Bi2VSbO8 in I-4 (at 20 gigapascals) was studied in AM05, where its volume equals 11.8 Å³/atom. RbLiNa2SeS in Imm2 was studied in MACE-MPA-0 (machine-learned potential), where its volume equals 27.3 Å³/atom.